Compound & System & Method & Remark & Result \\
\hline
isolated neutral Ni–Ba atom pair & different orbitals for different spins, lowest state found & scalar-relativistic MP2 & unlike r2SCAN's & net number of unpaired electrons at 0.6 Å 2 \\
isolated neutral Ne–P atom pair & different orbitals for different spins, lowest state found & scalar-relativistic r2SCAN & - & net number of unpaired electrons at 2.4 Å 3; net number of unpaired electrons at 2.6 Å 3; net number of unpaired electrons at 2.8 Å 3; net number of unpaired electrons at 3 Å 3 \\